First-principles data

[PBE] PdF₂ in Fd-3m: calculated least direct gap = 1.00 eV
[r2SCAN+U] KNaCoO₃ in C2/c: calculated least direct gap = 1.07 eV
[HSE06] Hf2TiN4 in Fd-3m: calculated least direct gap = 1.76 eV
[r2SCAN+rVV10] Co₂F₆·3H₂O in Cm: calculated least direct gap = 1.20 eV